Calculated properties

compound	space group	system	theory	remark	result
Ti2Ta	P21/m	-	SG4	-	electronic density of states near the Fermi level (within about 0.4 eV) 1.436 states/eV per atom
PbMn2I6	C2/m	-	MS0	-	highest spin moment of any atom 4.523 Bohr magnetons
La5GaAl2	I4/mcm	neutral La vacancy (6-fold site), 32-atom cell, from the pure elements	r²SCAN+SOC	doubtful: it includes the strain energy of another functional's geometry	formation enthalpy 1.50 eV
SnCd3Se4	I-42m	-	PBEsol	-	formation energy -0.43 eV atom⁻¹